First-principles data

Ga₂TeS₄ (No. 87) / r2SCAN+rVV10 / single-crystal elastic constant C11 63.6 GPa / single-crystal elastic constant C12 -7.2 GPa / single-crystal elastic constant C13 13.6 GPa / single-crystal elastic constant C33 111 GPa / single-crystal elastic constant C44 21.9 GPa / single-crystal elastic constant C66 20.5 GPa
Ti₃FeNi₂ (No. 123) / r2SCAN / NN Ti–Ni separation 2.54 Å / NN Ti–Fe separation 2.55 Å
K₅AsS₄Br₂ (No. 38) / r2SCAN+rVV10 / E_f -1.30 eV per atom
K₂Sb₂Se₃S (No. 1) / r2SCAN+rVV10 / compression modulus 19 GPa
NbFe₃B₂ (No. 65) / r2SCAN / unscreened free-electron (Drude) plasma energy 4.11 eV / minimum unscreened plasma energy over polarizations 3.11 eV / first (lowest) plasmon energy 22.53 eV / solar energy absorption of an opaque layer 41 % / luminous transmittance T_lum for a 10 nm thin film 21 % / hyperbolic bandwidth 0.00 eV
Sr₃RhO₆ (No. 148) / HSE06 / theoretical smallest direct gap 1.67 eV
Pd₂PtAu₂ (No. 12) / r2SCAN / magnitude of ms(Pt) with SOC 0.00 Bohr magnetons / net spin moment with SOC 0.00 μB per formula unit
CaScMg₆ (No. 123) / r2SCAN / ρλ along the worst axis 15.0 ×10⁻¹⁶ Ω m²
Ba₈AuBi₅ (No. 82) / r2SCAN+rVV10 / convex hull distance ΔE_hull 11 meV per atom / E_coh 3.60 eV per atom / theoretical density 6.65 g/cm³ / heat of formation with spin-orbit effects included -1.126 eV per atom
CsK2LaBr6 (R3) / r2SCAN+rVV10 / convex hull distance ΔE_hull 72 meV per atom / E_coh 3.66 eV per atom / theoretical density 3.32 g/cm³
Gd₂Sc₂Ge₂O (No. 139) / r2SCAN / average QTAIM atomic volume of Gd 20.5 Å^3 / average QTAIM atomic volume of Sc 10.9 Å^3 / average QTAIM atomic volume of Ge 33.0 Å^3 / average QTAIM atomic volume of O 12.1 Å^3
LaAuSi (No. 187) / r2SCAN / magnetization M 0.00 μB per atom
Sr₃ZnON₂ (No. 123) / r2SCAN / modulus of rigidity 43.9 GPa / Young's modulus 111 GPa / Poisson ratio 0.26 / theoretical density 4.80 g/cm³ / bulk modulus (K) 77.4 GPa / AU 0.51
Cs₃Be₂F₈ (No. 166) / r2SCAN / saturation magnetisation μ_0M_s 0.049 T / spin polarisation P(EF) -100 %
Hf3PdPt12 (P4/mmm) / r2SCAN / reflectivity (450 nm) 55 % / reflectivity (550 nm) 58 % / reflectivity (633 nm) 61 % / reflectivity (650 nm) 61 %
La₅YCu₆ (No. 71) / r2SCAN / Vzz(Y) 1.72 ×10²¹ V/m² / EFG asymmetry (Y) 0.48